Simulation summary

At the PET-MAD-S 1.6 (machine-learned potential) level, Zr5RuAl4 (P4/mmm) shows a lowest zone-center optical phonon frequency (negative if imaginary) of 59.45 1/cm.